| Compound | Space group | System | Theory | Theoretical widest gap near the Fermi level [eV] | Theoretical gap between filled and empty levels [eV] | Net spin moment of the cell [μB] | Largest spin moment on one atom [μB] |
|---|---|---|---|---|---|---|---|
| Mg$_2$PbMnO$_6$ | R3 | point defect Va$_{\mathrm{O}}^{0}$ (site 2 of 2), 40-atom cell | DD-r2SCANH | 1.967 | 1.967 | 12 | 2.753 |